Simulation summary

Calculations on the Ga_As-N_As complex in gallium arsenide (GaAs) (charge -1, spin 1/2, about C1 symmetry, nucleus: As with 4 Ga at 2.45 to 2.50 Å, 4.0 Å from the atom with the most spin) with HSE06 (remark: the isotropic part lacks core polarization; in a test radical the isotropic part was over 25% off the all-electron value) yield a ⁷⁵As hyperfine principal component A1 (ordered by increasing magnitude) of 39.4 MHz, an intermediate-magnitude principal value of the ⁷⁵As hyperfine tensor of 41.1 MHz and a largest-magnitude principal value of the ⁷⁵As hyperfine tensor of 95.7 MHz.